Computed values

We ran ωB97M-V//ωB97X-D3(BJ) on gaseous NbF3Cl2 (name: dichlorotrifluoroniobium) and found that its Nb 4d share of the extra electron's orbital in the relaxed anion is 67 %, its Cl 3p share of the extra electron's orbital in the relaxed anion is 17 %, its F 2p share of the extra electron's orbital in the relaxed anion is 9 %, its share of the extra electron's orbital in the relaxed anion that lies outside the free atoms' occupied shells is 8 % and its root-mean-square radius of the extra electron's orbital in the relaxed anion is 1.5 Å. We ran ωB97M-V//ωB97X-D3(BJ) on gaseous Nb(SiH3)F4 (name: tetrafluoro(silyl)niobium) and found that its Nb 4d share of the extra electron's orbital in the relaxed anion is 74 %, its F 2p share of the extra electron's orbital in the relaxed anion is 16 %, its share of the extra electron's orbital in the relaxed anion that lies outside the free atoms' occupied shells is 7 % and its root-mean-square radius of the extra electron's orbital in the relaxed anion is 1.4 Å. When gaseous NbF2Cl2 (name: dichlorodifluoroniobium) is calculated with ωB97M-V//ωB97X-D3(BJ) (remark: a ground state's spin is unsure), the Nb 4d share of the extra electron's orbital in the relaxed anion is 72 %, the Cl 3p share of the extra electron's orbital in the relaxed anion is 11 %, the F 2p share of the extra electron's orbital in the relaxed anion is 9 %, the share of the extra electron's orbital in the relaxed anion that lies outside the free atoms' occupied shells is 8 % and the root-mean-square radius of the extra electron's orbital in the relaxed anion is 1.4 Å. We ran ωB97M-V//ωB97X-D3(BJ) on gaseous NbEtCl4 (name: tetrachloro(ethyl)niobium) and found that its Nb 4d share of the extra electron's orbital in the relaxed anion is 72 %, its Cl 3p share of the extra electron's orbital in the relaxed anion is 21 %, its share of the extra electron's orbital in the relaxed anion that lies outside the free atoms' occupied shells is 6 % and its root-mean-square radius of the extra electron's orbital in the relaxed anion is 1.6 Å. We ran ωB97M-V//ωB97X-D3(BJ) on gaseous Nb(NtBu)(OH) (name: (tert-butylimido)(hydroxo)niobium) (remark: a ground state's spin is unsure) and found that its Nb 4d share of the extra electron's orbital in the relaxed anion is 75 %, its Nb 5s share of the extra electron's orbital in the relaxed anion is 13 %, its share of the extra electron's orbital in the relaxed anion that lies outside the free atoms' occupied shells is 7 % and its root-mean-square radius of the extra electron's orbital in the relaxed anion is 1.6 Å. When gaseous Nb(NMe2)4 (name: tetrakis(dimethylamido)niobium) is calculated with ωB97M-V//ωB97X-D3(BJ) (remark: a ground state's spin is unsure; the ion is at best metastable), the Nb 4d share of the extra electron's orbital in the relaxed anion is 82 %, the Nb 5s share of the extra electron's orbital in the relaxed anion is 10 %, the C 2p share of the extra electron's orbital in the relaxed anion is 4 % and the root-mean-square radius of the extra electron's orbital in the relaxed anion is 1.8 Å. We ran ωB97M-V//ωB97X-D3(BJ) on gaseous NbCl3 (name: niobium trichloride) and found that its Nb 4d share of the extra electron's orbital in the relaxed anion is 82 %, its Cl 3p share of the extra electron's orbital in the relaxed anion is 13 %, its share of the extra electron's orbital in the relaxed anion that lies outside the free atoms' occupied shells is 4 % and its root-mean-square radius of the extra electron's orbital in the relaxed anion is 1.5 Å. When gaseous NbBr (name: niobium monobromide) is calculated with ωB97M-V//ωB97X-D3(BJ) (remark: a ground state's spin is unsure), the Nb 4d share of the extra electron's orbital in the relaxed anion is 86 %, the Br 4p share of the extra electron's orbital in the relaxed anion is 6 %, the share of the extra electron's orbital in the relaxed anion that lies outside the free atoms' occupied shells is 7 % and the root-mean-square radius of the extra electron's orbital in the relaxed anion is 1.6 Å. We ran ωB97M-V//ωB97X-D3(BJ) on gaseous Nb(NtBu)Br2 (name: dibromo(tert-butylimido)niobium) and found that its Nb 4d share of the extra electron's orbital in the relaxed anion is 83 %, its Br 4p share of the extra electron's orbital in the relaxed anion is 13 % and its root-mean-square radius of the extra electron's orbital in the relaxed anion is 1.5 Å. When gaseous Nb(NtBu)(OH)3 (name: (tert-butylimido)trihydroxoniobium) is calculated with ωB97M-V//ωB97X-D3(BJ), the Nb 4d share of the extra electron's orbital in the relaxed anion is 68 %, the Nb 5s share of the extra electron's orbital in the relaxed anion is 12 %, the O 2p share of the extra electron's orbital in the relaxed anion is 7 %, the share of the extra electron's orbital in the relaxed anion that lies outside the free atoms' occupied shells is 6 % and the root-mean-square radius of the extra electron's orbital in the relaxed anion is 1.6 Å. We ran ωB97M-V//ωB97X-D3(BJ) on gaseous Nb(O)Me2 (name: dimethyloxoniobium) (remark: a ground state's spin is unsure) and found that its Nb 4d share of the extra electron's orbital in the relaxed anion is 94 %, its H 1s share of the extra electron's orbital in the relaxed anion is 4 % and its root-mean-square radius of the extra electron's orbital in the relaxed anion is 1.4 Å.